{"formula": "monoclinic HfO2", "case": "lutetium–titanium defect pair (Lu_Hf–Ti_Hf), charge +2, spin 3/2, about C1 symmetry, nucleus: Lu with 7 O at 2.14 to 2.29 Å, part of the defect, 3.89 Å from the atom with the most spin", "xc": "HSE06 hybrid DFT", "remark": "the isotropic part lacks core polarization", "smallest-magnitude principal ¹⁷⁵Lu hyperfine value [MHz]": -12.6, "principal ¹⁷⁵Lu hyperfine value (middle in size) [MHz]": -12.9, "principal ¹⁷⁵Lu hyperfine value (largest in size) [MHz]": -13.9}